Simulation summary

r²SCAN predicts that monoclinic La5ScO9 (Cm) has a mean distance from the Sc site to its 7 nearest neighbours of 2.526 Å.
GGA-PBEsol predicts that monoclinic La2LuScO6 (Pm) has a mean distance from the Sc site to its 7 nearest neighbours of 2.394 Å.